Computed values

Q: What does PET-MAD-S 1.6+D3(BJ) (machine-learned potential) give for Na2HfMoO6 (R3)?
A: The volume is 11.8 Å³/atom.

Task: estimate the DFT (PBE) result for Li2BiAsF12 (P-1) (-1% uniaxial strain along [001]).
Answer: mean electron effective mass 2.01 m_e